formula	system	functional	remark	average Ga-O bond length to the surface before the kick [Å]	Bader effective charge of the struck gallium atom before momentum transfer [e]	pre-recoil average Bader net charge of the oxygen atoms bonded to it [e]
amorphous InGaZnO₄ bearing OH, in a rearranged configuration	recoil ejection of Ga from the surface, Ga recoil perpendicular to and away from the surface, site 1.74 Å below the outermost atom, 4 Ga–O surface bonds, cell area 1.16 nm², 0 K	r2SCAN	a learned potential made the glass	1.88	1.84	-1.27